SrKCO₃F (P-6m2) by DFT-PBE -> static dielectric constant 12.1
KO₃Br (R3m) by DFT-PBEsol -> static dielectric constant 6.9; vs measured: static permittivity = 7.3 (298 K, at 2 MHz)
ordered Sc₀.₅Ga₀.₂₅Al₀.₂₅N (R3m), at p = 3 GPa by DFT-PBE -> static dielectric constant 46.0
hexagonal CdS, +0.75% (0001) biaxial strain by DFT-PBE (remark: doubtful) -> static dielectric constant 10.3; vs measured: unstrained CdS (P63mc): static permittivity = 9.02 (300 K, for shear acoustic mode)